Crystal & Symmetry & Case & Theory & Result \\
\hline
Mg$_3$LiCu$_2$ & #123 & - & DFT (PBEsol) & atomic volume 16.4 A^3/atom \\
Ti$_3$Mo$_5$ & #123 & under biaxial strain of -1.2% in the (110) plane & r2SCAN meta-GGA & lattice strain Δd/d$_0$ of the (110) planes 1.473 % \\